crystal, space group, method, remark, net magnetic moment μ [Bohr magnetons per atom]
Zn4TeS3, Pmn21, r2SCAN+rVV10, -, 0.00
Ca18Ga17BSe18S27, P3m1, vdW-DF-cx, -, 0.00
Pr2Co15Al2, R-3m, r2SCAN, 4f moments left out, 1.24
Ag7PbCd4Ge4S16, P1, r2SCANh, -, 0.03
CuInTe2, I-42d, r2SCAN, -, 0.00
HfTa3C2, P-3m1, r2SCAN, -, 0.00
Nd2PtGe3, Pmm2, r2SCAN, 4f moments left out, 0.00
SrZnO2, Pnma, r2SCAN, -, 0.00